Calculated properties

[MACE-MPA-0 (machine-learned potential)] GaInScN3 in P3m1, +1.5% uniaxial strain along [0001]: energy relative to the unstrained cell = 2.537 meV/atom, uniaxial stress, positive in tension = 4.795 GPa
[PET-OMat-S+D3(BJ) (machine-learned potential)] CaBaAs2 in P-6m2, +1% uniaxial strain along [1-100]: energy relative to the unstrained cell = 0.363 meV/atom, uniaxial stress, positive in tension = 0.402 GPa
[DFT-PBEsol] BeRbCl3 in Cmc21, +0.8% uniaxial strain along [001]: energy relative to the unstrained cell = 0.168 meV/atom, uniaxial stress, positive in tension = 0.248 GPa
[DFT-r2SCAN] BiTaNa2O6 in R3, +1.6% biaxial strain in the (10-10) plane: energy relative to the unstrained cell = 5.083 meV/atom, mean in-plane stress, positive in tension = 4.044 GPa
[PET-MAD-S 1.6 (machine-learned potential)] IrIn6 in P4/mmm, +3% biaxial strain in the (110) plane, other dimensions held: energy relative to the unstrained cell = 14.77 meV/atom, mean in-plane stress, positive in tension = 2.988 GPa
[PET-OMAD-S (machine-learned potential)] MoMg3P4 in Pmn21, +0.5% uniaxial strain along [100]: energy relative to the unstrained cell = 0.047 meV/atom, uniaxial stress, positive in tension = 0.133 GPa
[PET-OMat-S (machine-learned potential)] CdGeP2 chalcopyrite, +0.5% biaxial strain in the (001) plane: energy relative to the unstrained cell = 0.354 meV/atom, mean in-plane stress, positive in tension = 0.467 GPa
[DFT-r2SCAN] AgCs2Cl7 in I4/mmm, +2.4% uniaxial strain along [001], other dimensions held: energy relative to the unstrained cell = 1.875 meV/atom, uniaxial stress, positive in tension = 0.762 GPa
[DFT-PBEsol] CN in Pnnm, -3% biaxial strain in the (010) plane: energy relative to the unstrained cell = 37.50 meV/atom, mean in-plane stress, positive in tension = -33.44 GPa
[r2SCAN+rVV10] SrLa2S2F4 in I4/mmm, +1% biaxial strain in the (001) plane: energy relative to the unstrained cell = 1.722 meV/atom, mean in-plane stress, positive in tension = 1.522 GPa
[PET-MAD-S 1.6 (machine-learned potential)] AlIn2N3 in P3m1, -3% biaxial strain in the (0001) plane, other dimensions held: energy relative to the unstrained cell = 30.30 meV/atom, mean in-plane stress, positive in tension = -12.54 GPa
[DFT-r2SCAN] In5Ga2P5As2 in R3m, -1.5% biaxial strain in the (0001) plane: energy relative to the unstrained cell = 5.243 meV/atom, mean in-plane stress, positive in tension = -2.297 GPa
[DFT-r2SCAN] AuCs2Cl in Cmcm, +1.2% biaxial strain in the (001) plane: energy relative to the unstrained cell = 0.786 meV/atom, mean in-plane stress, positive in tension = 0.246 GPa
[PET-OMat-S (machine-learned potential)] Ga2InP3 in I-4m2, +1.5% biaxial strain in the (001) plane: energy relative to the unstrained cell = 3.268 meV/atom, mean in-plane stress, positive in tension = 1.527 GPa
[MACE-MPA-0 (machine-learned potential)] InCdLiSe3 in Cm, +1.2% biaxial strain in the (001) plane: energy relative to the unstrained cell = 1.235 meV/atom, mean in-plane stress, positive in tension = 0.586 GPa
[mBEEF] CaSr3O4 in Pm-3m, -1% uniaxial strain along [001]: energy relative to the unstrained cell = 0.952 meV/atom, uniaxial stress, positive in tension = -1.785 GPa